{"formula": "InNb6S8", "sg": "P-3", "xc": "r2SCAN", "ρ_calc [g/cc]": 5.61, "energy relative to competing phases [meV per atom]": -1, "cohesion energy [eV per atom]": 5.51, "electronic DOS g(EF) [per eV per atom]": 0.19}
{"formula": "LiGe", "sg": "P4/mmm", "xc": "r2SCAN", "ρ_calc [g/cc]": 4.27, "energy relative to competing phases [meV per atom]": 47, "cohesion energy [eV per atom]": 2.98, "electronic DOS g(EF) [per eV per atom]": 0.27, "measured": "LiGe (I41/a): density 3.75 g/cm³"}
{"formula": "CSe2", "sg": "Cmce", "xc": "rev-vdW-DF2", "ρ_calc [g/cc]": 3.33, "energy relative to competing phases [meV per atom]": 741}
{"formula": "TiP2O7", "sg": "P4bm", "xc": "r²SCAN+rVV10", "ρ_calc [g/cc]": 2.61, "cohesion energy [eV per atom]": 5.78, "measured": "TiP2O7 (cubic, Pa-3): density 3.106 g/cm³ (x-ray data)"}
{"formula": "HfSnGeO6", "sg": "Pna21", "xc": "r2SCAN", "ρ_calc [g/cc]": 7.83, "energy relative to competing phases [meV per atom]": 51, "cohesion energy [eV per atom]": 5.85}
{"formula": "Zr4N3", "sg": "P63/mmc", "xc": "PBEsol", "ρ_calc [g/cc]": 7.08, "energy relative to competing phases [meV per atom]": 111, "electronic DOS g(EF) [per eV per atom]": 0.51}
{"formula": "RbZnCl3", "sg": "Pnma", "xc": "r²SCAN+rVV10", "ρ_calc [g/cc]": 3.49, "cohesion energy [eV per atom]": 3.09}
{"formula": "Hg3S2O7", "sg": "P2/c", "case": "NM calculation", "xc": "rev-vdW-DF2", "ρ_calc [g/cc]": 6.35}